Task: estimate the DFT (r2SCAN) result for Sc at the Σ11 (113)[1-10] symmetric tilt grain boundary in fcc Ir (substituting for Ir, 2.72 solute atoms per nm²).
Answer: shortest Sc-Ir distance 2.72 Å, Bader charge of the Sc solute 1.64 e and expansion normal to the boundary, relative to the clean one 0.06 Å